Calculated properties

Within DFT (r2SCAN), ordered Mo0.5W0.5Cr5 (space group Pmmm, No. 47) (1 + 1 superlattice) is found to have a mean distance from W to its 8 nearest neighbours of 2.536 Å.